Simulation summary

With GGA-PBEsol, we obtain for Ir2CoSi6 [I4/mmm] a volume of 14.3 Å³ per atom.